Compound	Space group	Functional	Remark	Result
FeCo2PdN	P4/mmm	RPA@PBEsol	doubtful: it includes the strain energy of another functional's geometry	formation energy -0.07 eV/atom
HfSn2S6	P-31m	r²SCAN+D3(BJ)	-	elastic constant C33 29.74 GPa; elastic constant C44 8.11 GPa; Poisson's ratio (Hill average) 0.252